Computed values

rhombohedral Y4PdCu2Zn in R-3m / SevenNet-l3i5 (machine-learned potential) / lowest ω_opt(Γ) (< 0 if imaginary) 39.74 1/cm
monoclinic Sr5Si4 in C2/m / DFT (PBEsol) / lowest ω_opt(Γ) (< 0 if imaginary) 62.06 1/cm
tetragonal Hg5Se2Te3 in I-4m2 / Stillinger-Weber (force field) / lowest ω_opt(Γ) (< 0 if imaginary) 30.69 1/cm
tetragonal Ta2Ru3IrAl2 in P4mm / PET-OMAD-S (machine-learned potential) / lowest ω_opt(Γ) (< 0 if imaginary) 68.79 1/cm
rhombohedral BiGaSnTe in R3m / rVV10 / lowest ω_opt(Γ) (< 0 if imaginary) 32.08 1/cm
trigonal HgGaTeI in P3m1 / rVV10 / lowest ω_opt(Γ) (< 0 if imaginary) 26.54 1/cm
tetragonal Ta2WCu in P4/mmm / DFT (PBEsol) / lowest ω_opt(Γ) (< 0 if imaginary) 102.0 1/cm
rhombohedral Mg2In3 in R-3m / DFT (PBEsol) / lowest ω_opt(Γ) (< 0 if imaginary) 41.68 1/cm
tetragonal Au3In4Sn2 in I-4m2 / DFT (PBEsol) / lowest ω_opt(Γ) (< 0 if imaginary) 39.56 1/cm
Cd6S5Te in C2 / PET-MAD-S 1.6 (machine-learned potential) / lowest ω_opt(Γ) (< 0 if imaginary) 42.14 1/cm
SrAu2SnS4 in I222 / SevenNet-l3i5 (machine-learned potential) / lowest ω_opt(Γ) (< 0 if imaginary) 18.95 1/cm
trigonal CsTlZn2Sb2 in P-3m1 / DFT (PBEsol) / lowest ω_opt(Γ) (< 0 if imaginary) 37.34 1/cm
Ba2NiGe in R3m / PET-OMat-S (machine-learned potential) / lowest ω_opt(Γ) (< 0 if imaginary) 49.22 1/cm
monoclinic CaLa2Ru in C2/m / PET-MAD-S 1.6 (machine-learned potential) / lowest ω_opt(Γ) (< 0 if imaginary) 48.33 1/cm
La6GeSe5 in C2/m / PET-OMAD-S (machine-learned potential) / lowest ω_opt(Γ) (< 0 if imaginary) 62.86 1/cm
monoclinic BaAuSbTe3 in P21/m / DFT (PBEsol) / lowest ω_opt(Γ) (< 0 if imaginary) 26.97 1/cm
La2AsTe in P4/mmm / MACE-MPA-0 (machine-learned potential) / lowest ω_opt(Γ) (< 0 if imaginary) 60.70 1/cm
rhombohedral V2AlC in R3m / DFT (PBEsol) / lowest ω_opt(Γ) (< 0 if imaginary) 186.5 1/cm
tetragonal Mg2YAu2 in I4/mmm / PET-OMat-S (machine-learned potential) / lowest ω_opt(Γ) (< 0 if imaginary) 61.93 1/cm
ZrGa2Al in I-4m2 / DFT (PBEsol) / lowest ω_opt(Γ) (< 0 if imaginary) 68.63 1/cm
orthorhombic Au2ZnAl2 in Pmmn / DFT (PBEsol) / lowest ω_opt(Γ) (< 0 if imaginary) 49.08 1/cm
Li6S2Se in I4/mmm / DFT (PBEsol) / lowest ω_opt(Γ) (< 0 if imaginary) 117.5 1/cm / one-third of the trace of the high-frequency dielectric tensor 4.118 / directionally averaged long-wavelength refractive index 2.029 / Δn (ne − no) 0.000
orthorhombic GeSSe in Pmm2 / rVV10 (remark: doubtful: it relaxed to a cell whose proportions differ from the given one's by over 8%) / lowest ω_opt(Γ) (< 0 if imaginary) 66.59 1/cm
tetragonal Fe2GeSi in P4/mmm / DFT (r2SCAN) / lowest ω_opt(Γ) (< 0 if imaginary) 164.4 1/cm